First-principles data

compound, space group, case, method, result
tetragonal Ga5CoTm, #123, "(001) face, non-spin-polarized", DFT-r2SCAN, surface formation energy 1.21 J m-2
tetragonal Ga2TlEr5, #140, -, DFT-r2SCAN, bulk modulus B0 67 GPa
YTa4C5, I4/m, -, DFT-r2SCAN, crystallographic density Dx 12.27 g/cc; decomposition energy ΔEd (compound minus competing phases) 55 meV/atom; cohesive energy 8.02 eV atom⁻¹; total density of states (TDOS) at EF 0.26 per eV per atom
monoclinic Bi3Lu5S12, #6, (20-1) face, band alignment in G0W0 (on r2SCAN's bands), ionisation potential of the most stable crystal face from one-shot GW 6.63 eV; electron affinity from one-shot GW 3.78 eV
trigonal Sn2BaTlN2, #164, -, r2SCAN+rVV10, modulus of rigidity (G) 18 GPa; Young's modulus 48 GPa
hexagonal WNbTi2C4, #194, -, DFT-r2SCAN, net magnetic moment μ 0.00 μ_B/atom
tetragonal TcCu16B15S32, #81, -, HSEsol, calculated band gap including spin-orbit coupling 1.73 eV; crystallographic density Dx 4.25 g/cc; decomposition energy ΔEd (compound minus competing phases) 27 meV/atom
triclinic TcZr3Y11NaO24, #1, -, DFT-r2SCAN, calculated band gap 1.13 eV